## Cu2O3 (110) (space group Fdd2, No. 43), 7.5 Å film
DFT-LDA results
remark: doubtful: it includes the strain energy of another functional's geometry
γ_surf: 1.11 J/m^2

## Ca2Mg25Sc18Ru9 (space group Cmmm, No. 65), middle pair
optPBE-vdW results
density of electronic states g(E) within roughly 0.4 eV on either side of the Fermi level: 0.500 states/eV per atom